bare TiN(100), reaction RuCp2 → C10H9Ru* + H* (by C-H scission, with the H going to the surface's N; RuCp2 = bis(cyclopentadienyl)ruthenium) at a full inhibitor layer of bis(dimethylamino)dimethylsilane (bound by SiMe2(NMe2)2 → SiC4H12N* + C2H6N*; 1.1 per nm²), 1.78 nm² cell; r2SCAN+rVV10; reacting H-N distance at the transition state: 1.27 Å; reacting C-H distance at the transition state: 1.59 Å; reacting C-Ti distance at the transition state: 2.44 Å
clean Ru(0001) surface, reaction [C4H9N]H* + HfCp(NMe2)3 → [C4H9N]Hf(C5H5)(NMe2)2* + HNMe2 (HfCp(NMe2)3 = (cyclopentadienyl)tris(dimethylamido)hafnium) at a full inhibitor layer of butylamine (bound by BuNH2 → C4H10N* + ½ H2; 2.5 per nm²), slab cell with a surface area of 1.57 nm²; r2SCAN+rVV10 (remark: an unconfirmed saddle); reacting H-N distance at the transition state (shorter of two): 1.04 Å; reacting H-N distance at the transition state (longer of two): 1.85 Å; reacting Hf-N distance at the transition state (shorter of two): 2.35 Å; reacting Hf-N distance at the transition state (longer of two): 3.16 Å
amorphous HfO2 film surface with an areal OH density of 6.7/nm², reaction O-H* + Hf(NEtMe)4 → O-Hf(NEtMe)3* + HNEtMe (Hf(NEtMe)4 = tetrakis(ethylmethylamido)hafnium) at a full inhibitor layer of acetylacetone (enol) (bound by Hacac + OH* → C5H7O2* + H2O; 3.3 per nm²), less one molecule per cell,, slab cell with a surface area of 1.19 nm²; r2SCAN+rVV10 (remark: one patch of a glass that a learned potential made); reacting H-N distance at the transition state: 1.02 Å; reacting Hf-O distance at the transition state: 2.66 Å; reacting O-H distance at the transition state: 1.81 Å; reacting Hf-N distance at the transition state: 2.42 Å
amorphous SiO2 film surface with an areal OH density of 4.1/nm², reaction O-H* + Ru(EtCp)(NC4H4) → O-Ru(EtCp)* + pyrrole (Ru(EtCp)(NC4H4) = (ethylcyclopentadienyl)(pyrrolyl)ruthenium) at a full inhibitor layer of acetic acid (bound by AcOH + OH* → C2H3O2* + H2O; 3.4 per nm²), less one molecule per cell,, slab cell with a surface area of 1.45 nm²; r2SCAN+rVV10 (remark: one patch of a glass that a learned potential made; the slab has a lower form); reacting H-N distance at the transition state: 1.04 Å; reacting Ru-O distance at the transition state: 2.56 Å; reacting O-H distance at the transition state: 1.74 Å; reacting Ru-N distance at the transition state: 2.59 Å; reacting Ru-C distance at the transition state (shortest of 4): 2.22 Å; reacting Ru-C distance at the transition state (longest of 4): 2.33 Å
a-Si3N4 with 4.3 NH2/nm² and 4.3 NH/nm², reaction N-H* + Hf(NMe2)4 → N-Hf(NMe2)3* + HNMe2 (Hf(NMe2)4 = tetrakis(dimethylamido)hafnium) at a full inhibitor layer of 1,2,4-triazole (bound by triazole + NH2* → C2H2N3* + NH3; 3.4 per nm²), less one molecule per cell,, slab cell with a surface area of 1.16 nm²; r2SCAN+rVV10 (remark: one patch of a glass that a learned potential made; the slab has a lower form); reacting H-N distance at the transition state (shortest of 4): 1.02 Å; reacting H-N distance at the transition state (longest of 4): 3.34 Å; reacting Hf-N distance at the transition state (shorter of two): 2.21 Å; reacting Hf-N distance at the transition state (longer of two): 2.77 Å
amorphous Ta2O5 film surface with an areal OH density of 4.7/nm², reaction [C2H3O2]H* + Hf(NMe2)4 → [C2H3O2]Hf(NMe2)3* + HNMe2 (Hf(NMe2)4 = tetrakis(dimethylamido)hafnium) at a full inhibitor layer of acetic acid (bound by AcOH + OH* → C2H3O2* + H2O; 3.9 per nm²), less one molecule per cell,, slab cell with a surface area of 1.27 nm²; r2SCAN+rVV10 (remark: one patch of a glass that a learned potential made; the slab has a lower form); reacting H-N distance at the transition state: 2.39 Å; reacting Hf-O distance at the transition state: 3.79 Å; reacting O-H distance at the transition state: 1.00 Å; reacting Hf-N distance at the transition state: 2.09 Å
amorphous Al2O3 film surface with an areal OH density of 7.2/nm², reaction O-H* + Hf(NMe2)4 → O-Hf(NMe2)3* + HNMe2 (Hf(NMe2)4 = tetrakis(dimethylamido)hafnium) at a full inhibitor layer of acetylacetone (enol) (bound by Hacac + OH* → C5H7O2* + H2O; 3.6 per nm²), less one molecule per cell,, slab cell with a surface area of 1.11 nm²; r2SCAN+rVV10 (remark: an unconfirmed saddle; one patch of a glass that a learned potential made; the slab has a lower form); reacting H-N distance at the transition state: 1.24 Å; reacting Hf-O distance at the transition state: 2.26 Å; reacting O-H distance at the transition state: 1.23 Å; reacting Hf-N distance at the transition state: 2.22 Å
model Ru native oxide: disordered RuO2 overlayer on Ru(0001), 3.8 OH per nm², reaction O-H* + Hf(NMe2)4 → O-Hf(NMe2)3* + HNMe2 (Hf(NMe2)4 = tetrakis(dimethylamido)hafnium) at a full inhibitor layer of (dimethylamino)trimethylsilane (bound by SiMe3(NMe2) + H* → SiC3H9* + C2H7N; 2.5 per nm²), slab cell with a surface area of 1.57 nm²; r2SCAN+rVV10 (remark: a surface atom is drawn up, over an unknown barrier; its electronic state is in doubt; one patch of a glass that a learned potential made); reacting H-N distance at the transition state: 1.62 Å; reacting Hf-O distance at the transition state: 2.21 Å; reacting O-H distance at the transition state: 1.05 Å; reacting Hf-N distance at the transition state: 2.22 Å
clean W(110) surface, reaction [C6H5N]H* + Ta(NtBu)(NMe2)3 → [C6H5N]Ta(NtBu)(NMe2)2* + HNMe2 (Ta(NtBu)(NMe2)3 = (tert-butylimido)tris(dimethylamido)tantalum) at a full inhibitor layer of aniline (bound by aniline → C6H6N* + ½ H2; 2.0 per nm²), slab cell with a surface area of 1.48 nm²; r2SCAN+rVV10; reacting H-N distance at the transition state (shorter of two): 1.19 Å; reacting H-N distance at the transition state (longer of two): 1.41 Å; reacting Ta-N distance at the transition state (shorter of two): 2.26 Å; reacting Ta-N distance at the transition state (longer of two): 2.36 Å